{"formula": "(Be, Si) co-doped layered hexagonal GaN with 8.33% Be and 8.33% Si on the cation sites, layers held flat", "case": "stress-free, one quasi-random Ga40Be4Si4N48 cell", "xc": "r2SCAN+rVV10", "effective coordination number of Ga": 3.5, "mean bond length of Ga [Å]": 1.928, "effective coordination number of Be": 3.0, "mean bond length of Be [Å]": 1.718, "effective coordination number of Si": 3.7, "mean bond length of Si [Å]": 1.792}
{"formula": "surface formed by adsorbing HBr on bare rutile GeO2(110) at an areal density of 3.7 nm⁻²", "case": "removal of one surface atom as H2O(g), 1.07 nm² cell", "xc": "RPBE//r2SCAN+rVV10", "remark": "not checked against measurements; an upper bound; sensitive to the slab's thickness", "removal energy (at the easiest site found, with any ligands taken from the surface) [eV]": 2.14}